DFT results

Calculations on sulvanite-type copper tantalum telluride with r2SCAN+rVV10 yield an electron density of states mass of 2.3 m_e, an effective density of conduction states at 300 K of 9e+19 per cm³, a distance to the next conduction band of 0.37 eV, a hole mass of 0.56 m_e, a hole density of states mass of 1.2 m_e and an effective density of valence states at 300 K of 3.3e+19 per cm³.
With HSE06, we obtain for tetragonal Al1 In1 Te4 Zn1 (space group I-4, no. 82) a calculated least direct gap of 1.95 eV, a calculated band gap with spin-orbit coupling of 1.58 eV and a calculated least direct gap with spin-orbit coupling of 1.65 eV.
Calculations on monoclinic Bi3 Cu1 O6 (space group P2/m, no. 10) with r2SCAN + SOC yield a valence spin splitting of 0.00 meV, a valence spin splitting coefficient α of 0.00 eV Å, a conduction spin splitting of 0.00 meV and a conduction spin splitting coefficient α of 0.00 eV Å.
Calculations on monoclinic Fe1 Se4 V1 (space group P2$_{1}$/m, no. 11) with r2SCAN+rVV10 yield a magnetic moment of 0.00 μB/atom.
Calculations on tetragonal Ca4 N5 Re1 (space group I4, no. 79) with r2SCAN yield an energy above hull of 0.0 meV/atom, a cohesive energy of 5.02 eV/atom, a density of 5.00 g/cm³ and a formation energy with spin-orbit coupling of -1.029 eV/atom.
Calculations on Ga7AlAs8 (space group F-43m) with r2SCAN yield a bulk modulus of 73 GPa.
With r2SCAN, we obtain for monoclinic Eu1 O8 P2 Sn1 (space group C2/m, no. 12) a magnetisation of 0.51 T and a spin polarisation at Fermi level of 82 %.
Calculations on tetragonal In1 Mn1 Rh2 (space group P4/mmm, no. 123) with r2SCAN yield a states at the Fermi level of 0.38 per eV per atom.
Calculations on rhombohedral Br6 K1 Na2 V1 (space group R3, no. 146) with r2SCAN+U+rVV10 yield a magnetic moment of 0.20 μB/atom.
Calculations on tetragonal Al4 Co2 Fe1 (space group I4/mmm, no. 139) with r2SCAN yield a mean spins with what they induce (Fe) of 1.09 μB and a mean spins with what they induce (Co) of 0.65 μB.
With r2SCAN, we obtain for rhombohedral ordered Mg$_{0.5}$Zn$_{0.5}$Se$_{0.5}$S$_{0.5}$ (space group R3m, no. 160) an elastic constant (C11) of 103 GPa, an elastic constant (C12) of 45.8 GPa, an elastic constant (C13) of 37.7 GPa, an elastic constant (C33) of 108 GPa, an elastic constant (C44) of 19.5 GPa and an elastic constant (C14) of -9.0 GPa.
With HSE06, we obtain for LiTlZnBr4 (space group P21/m) a calculated least direct gap of 4.77 eV, a calculated band gap with spin-orbit coupling of 4.33 eV and a calculated least direct gap with spin-orbit coupling of 4.48 eV.
Calculations on Ca2Mg2Cu (space group Cmc21) with r2SCAN yield a unscreened plasma energy of free electrons of 3.79 eV, a least unscreened plasma energy over polarisations of 3.01 eV, a lowest plasmon of 10.28 eV, a plasmonic quality −ε1/ε2 at 633 nm of 1.5, a sunlight absorbed by an opaque piece of 23 % and a daylight through a 10 nm film of 42 %.
Calculations on tetragonal La2 O1 Sc1 Zr1 (space group P4/mmm, no. 123) with r2SCAN yield a colour CIELAB (L*) of 80, a colour CIELAB (a*) of 3, a colour CIELAB (b*) of 0.00 and a colour CIELAB (C*) of 3.
With r2SCAN, we obtain for cubic Mg2 Pt1 Rh1 (space group Fm-3m, no. 225) a plasma frequency of 6.35 eV, a rms Fermi velocity of 8.32 ×10⁵ m/s and a resistivity times mean free path of 10.8 ×10⁻¹⁶ Ω m².
With r2SCAN, we obtain for TiPdCu2 (space group Pmmn) a formation energy of -0.31 eV/atom.